Simulation summary

InB₂N₃ in P6₃/m, no. 176, pressurized to 1 GPa / r2SCAN+rVV10 / cell volume per atom: 10.7 Å^3/atom
D022 VPt₃ in I4/mmm, no. 139, magnetic moments reversed on every other (110) plane / TM (remark: doubtful: it includes the strain energy of another functional's geometry) / energy relative to the ferromagnetically initialized configuration: -12.75 meV per V atom
ScCrFe₂C in P4/mmm, no. 123 / PET-OMat-S (machine-learned potential) / formation energy from the elements: -0.10 eV atom⁻¹
Ga₂Al₄P₃Sb₃ in P-4m2, no. 115, biaxially strained by -3.6% in the (001) plane, cell otherwise fixed / PBEsol+D3 (remark: doubtful: the gap is so narrow that the bands may be inverted) / electron band mass: 0.26 mₑ